First-principles data

OFR2 gives rhombohedral RbPtF6 (R-3m, no. 166) (remark: doubtful: it includes the strain energy of another functional's geometry) a formation energy from the elements of -1.7 eV per atom.
hybrid DFT (HSE06) predicts that monoclinic KTlLi4Nb2S8 (Pm, no. 6) has an average volume per atom of 29 Å3/atom.
DFT (r2SCAN) predicts that Sc3CuAl3Ge2 (P-62m) has a formation energy from the elements of -0.7 eV per atom.
SG4 predicts that cubic MgLa3O (Pm-3m, no. 221) has an average volume per atom of 26 Å3/atom.